Computed values

Task: estimate the r²SCAN ΔSCF on r²SCAN+rVV10 geometries result for a Br atom (in Br2Ti; bonded to Ti; one of 2 alike) of the adsorbed product of the step O-H* + O-TiBr3* → (O)2TiBr2* + HBr (earlier: TiBr4 binds at O-H and loses Br as HBr) on amorphous SiO2 with 4.1 OH per nm² (coverage 0.69 per nm²) (remark: its lab check passed, but had no case like this; one small patch, and a learned potential made the glass; the surface is metastable, as it has a lower form; the product may have lower forms).
Answer: Br 3d5/2 core ionization energy (relative to the vacuum level of the surface with no adsorbate, calibrated using one experimental peak) 75.18 eV